Computed values

Compound & Symmetry & Method & Mean electron effective mass [electron masses] \\
\hline
tetragonal Ruddlesden-Popper Sr3Hf2O7 & I4/mmm & r2SCAN & 0.52 \\